{"formula": "a bilayer of α-In2Se3 (fourfold side down) on α-In2Se3 (fourfold side up) in AcBbA AbBcA stacking", "case": "under a vertical pressure of 1 GPa, sites lettered from the bottom, anions in capitals", "xc": "r2SCAN+rVV10", "remark": "not checked against measurements; a layer's own planes slip at some shifts, so it may keep its form only by symmetry", "energy (enthalpy) relative to AcBbA BcCaB stacking [meV per unit cell]": 157.05, "interlayer spacing between the facing atomic planes [Å]": 3.689}